trigonal CsF6NaPb in P312, #149; DFT-PBEsol; calculated widest gap in the density of states around E_F 3.828 eV; calculated HOMO-LUMO gap 3.828 eV
tetragonal Se4SnTl2Zn in I-42m, #121, substitutional Bi impurity at the Zn site, on 1 of 4 sublattice sites; vdW-DF-cx (remark: doubtful: it includes the strain energy of another functional's geometry); substitution energy E_sub 1.57 eV
tetragonal Cd4MnSe4Te in I-4, #82; DFT (r2SCAN); largest atomic spin magnetic moment 4.453 μB
monoclinic AuCu5Ge2Mg8 in C2/m, #12; DFT-PBEsol; mean density of states in a window of roughly ±0.4 eV centred on E_F 0.287 states/eV per atom; E_mix (ref. Mg4Au3Ge and Mg4Cu3Ge, both R-3m) -6.409 meV per atom
trigonal Cl6CrNaTl2 (10-10) surface in P-3m1, #164, 11.9 Å thick film; r2SCAN+rVV10; IP 6.56 eV
monoclinic CdMg2O3 (010) surface in Cc, #9, 10.1 Å thick film; DFT-PBEsol; calculated VBM–CBM gap 1.70 eV
tetragonal Co3Cu3Ni (100) surface in I4mm, #107, 5.0 Å thick film; DFT-PBEsol; average nearest-neighbor distance 2.371 Å; slab thickness between the outermost nuclei 3.980 Å; shortest nearest-neighbor distance 2.231 Å
tetragonal ClFeO4W in P4/nmm, #129, neutral W-site vacancy, relative to the pure elements, supercell of 28 atoms; optB88-vdW (remark: not the ground state; doubtful: it includes the strain energy of another functional's geometry); formation energy 11.30 eV
tetragonal Ru4Ta5W (110) surface in P4/mmm, #123, 6.8 Å thick film; MACE-MPA-0 (machine-learned potential); E_surf 2.15 J/m^2
monoclinic Al5As2P3 (100) surface in C2, #5, 8.8 Å thick film; HLE17; E_vac − E_CBM 5.31 eV
monoclinic PbSSeSn (010) surface in Cm, #8, 10.6 Å thick film; hybrid DFT (HSE06); E_vac − E_CBM 3.86 eV
orthorhombic GeSi2Sn in Pmm2, #25, substitutional As impurity at the Sn site (next to 2 Ge and 2 Sn), on 1 of 8 sublattice sites; MACE-MPA-0 (machine-learned potential); substitution energy E_sub -0.28 eV